{"formula": "CuMg2F6", "sg": "Cmce", "xc": "r2SCAN meta-GGA", "mass per unit volume [g/cm³]": 3.92}
{"formula": "orthorhombic C5H9EuN2O8", "sg": "C222_1", "xc": "r²SCAN+rVV10", "mass per unit volume [g/cm³]": 2.36}
{"formula": "BaLaCuSeS2", "sg": "Cmcm", "xc": "r²SCAN+rVV10", "remark": "elastically unstable", "mass per unit volume [g/cm³]": 5.10}
{"formula": "monoclinic CsVF5", "sg": "C2/c", "xc": "r²SCAN+U", "mass per unit volume [g/cm³]": 3.53}
{"formula": "orthorhombic strontium tantalum oxynitride", "sg": "Ima2", "xc": "r2SCAN meta-GGA", "mass per unit volume [g/cm³]": 7.98}
{"formula": "triclinic Yb2Cu(SO4)2(TeO3)2", "sg": "P-1", "xc": "r2SCAN meta-GGA", "mass per unit volume [g/cm³]": 5.34}
{"formula": "tetragonal URu4B4", "sg": "I4_1/acd", "xc": "r2SCAN meta-GGA", "mass per unit volume [g/cm³]": 10.9}
{"formula": "MgCl2·6H2O", "sg": "C2/m", "xc": "r²SCAN+rVV10", "mass per unit volume [g/cm³]": 1.67, "experimental value": "density = 1.57 g/cm³ (monoclinic)"}
{"formula": "tetragonal Fe2NiPdN", "sg": "P4/mmm", "xc": "r2SCAN meta-GGA", "remark": "elastically unstable", "mass per unit volume [g/cm³]": 8.60}
{"formula": "monoclinic Au3Zn2In2", "sg": "C2/m", "xc": "r2SCAN meta-GGA", "remark": "elastically unstable", "mass per unit volume [g/cm³]": 11.8}
{"formula": "Gd3OsO7", "sg": "Amm2", "xc": "r2SCAN meta-GGA", "mass per unit volume [g/cm³]": 8.79}
{"formula": "AgCrSe2", "sg": "R3m", "xc": "r2SCAN meta-GGA", "remark": "elastically unstable", "mass per unit volume [g/cm³]": 6.59}
{"formula": "Ag2AlAsSe4", "sg": "I-4", "xc": "r²SCAN+rVV10", "mass per unit volume [g/cm³]": 5.08}
{"formula": "monoclinic magnesium amidoborane monoammoniate", "sg": "P2_1/c", "xc": "r²SCAN+rVV10", "mass per unit volume [g/cm³]": 1.13}
{"formula": "tetragonal Mn2Fe4Al2C", "sg": "P4/mmm", "xc": "r2SCAN meta-GGA", "mass per unit volume [g/cm³]": 6.18}
{"formula": "Ti5VRh4", "sg": "P4/mmm", "xc": "r2SCAN meta-GGA", "mass per unit volume [g/cm³]": 7.86}
{"formula": "rhombohedral K7SrBi2B15O30", "sg": "R32", "xc": "r2SCAN meta-GGA", "mass per unit volume [g/cm³]": 2.99}
{"formula": "Ag2RuF8", "sg": "C2/m", "xc": "r2SCAN meta-GGA", "mass per unit volume [g/cm³]": 4.72}
{"formula": "rhombohedral Ca2NiTiO6", "sg": "R-3", "xc": "r²SCAN+U", "mass per unit volume [g/cm³]": 4.47}
{"formula": "BaYbSi4N7", "sg": "P63mc", "xc": "r2SCAN meta-GGA", "mass per unit volume [g/cm³]": 5.61}
{"formula": "orthorhombic SrLaAsO", "sg": "Pmc2_1", "xc": "r²SCAN+rVV10", "remark": "elastically unstable", "mass per unit volume [g/cm³]": 4.82}
{"formula": "monoclinic C3H4KN3O4", "sg": "C2/m", "xc": "r²SCAN+rVV10", "mass per unit volume [g/cm³]": 2.04}
{"formula": "tetragonal Sr4PtTi3O12", "sg": "P4/m", "xc": "r2SCAN meta-GGA", "mass per unit volume [g/cm³]": 6.10}
{"formula": "In3Sn5", "sg": "Pmmm", "xc": "r2SCAN meta-GGA", "mass per unit volume [g/cm³]": 7.22}